First-principles data

| compound | space group | functional | calculated electronic band gap [eV] |
|---|---|---|---|
| Ba₂RuN₂ (barium ruthenium nitride) | I4/mmm | r²SCANh | 0.47 |